{"compound": "Si(111) with a full layer of H, one on each top Si atom", "system": "etch step (*Si)2SiCl2 → the surface without it + SiCl2(g) (SiCl2 leaving; once the site has reacted with 1 HCl), 1.15 nm² surface cell", "method": "RPBE//r2SCAN+rVV10", "remark": "r2SCAN+rVV10 missed its lab check on barriers; the saddle may be that of another motion", "activation barrier [eV]": 1.92, "reverse barrier (from the adsorbed products) [eV]": 0.10, "overall barrier (largest rise from any state to a later one, desorption included) [eV]": 1.92}
{"compound": "amorphous SiO2 surface with 4.1 OH nm⁻²", "system": "etch step (*O)2Si(OH)2 + HF(g) → (*O)SiF(OH)2 + *OH (HF breaking the Si-O back bond), four-coordinate silicon site, initial bond distances to oxygen 1.60, 1.63, 1.64 and 1.64 Å, 1.45 nm² cell", "method": "ωB97M-V//r2SCAN+rVV10", "remark": "r2SCAN+rVV10 missed its lab check on barriers; one patch of a glass that a learned potential made; one site of one small amorphous model; the surface is metastable, as it has a lower form", "activation barrier (from the adsorbed state) [eV]": 1.09, "transition-state energy (relative to the separated reactants) [eV]": 0.45}
{"compound": "(001)-(2×1) surface of Si, clean away from the reaction site", "system": "reaction SiH2Cl* → SiHCl* + H* (decomposition of an adsorbed fragment; the group's H moves to a surface Si atom that is three or more bonds from its site, and its Si atom bonds to a surface Si atom that is two bonds from its site) at the two atoms of one dimer (Si-SiH2Cl and Ge-Cl), 2.36 nm² surface cell", "method": "RPBE//r2SCAN+rVV10", "remark": "r2SCAN+rVV10 missed its lab check on barriers; a bare dimer is flat rather than buckled in some state; a spin crossing wasn't calculated; its electronic state is in doubt", "activation barrier [eV]": 1.12, "reverse barrier [eV]": 1.33}
{"compound": "amorphous Si3N4 with 4.3 NH2 and 4.3 NH per 100 Å² of surface", "system": "reaction CoCp(CO)2 → CoC7H5O2* (in which the surface's Si-N bond parts; CoCp(CO)2 = dicarbonyl(cyclopentadienyl)cobalt), 1.16 nm² supercell", "method": "HSE06-D3(BJ)//r2SCAN+rVV10", "remark": "r2SCAN+rVV10 missed its lab check on barriers; its edge-sharing tetrahedra may be unusually reactive; one patch of a glass that a learned potential made; the slab has a lower form", "activation barrier (from the adsorbed state) [eV]": 1.60, "transition-state energy (relative to the separated reactants) [eV]": 0.79}
{"compound": "a-Al2O3 with a surface OH coverage of 7.2 per nm²", "system": "reaction O-H* + SiH3Me → O-SiH2Me* + H2 (SiH3Me = methylsilane), 1.11 nm² supercell", "method": "rev-vdW-DF2//r2SCAN+rVV10", "remark": "r2SCAN+rVV10 missed its lab check on barriers; a higher saddle may lie on the way; includes a surface proton's move; one patch of a glass that a learned potential made; other bonds change too; the slab has a lower form", "activation barrier (from the adsorbed state) [eV]": 0.79}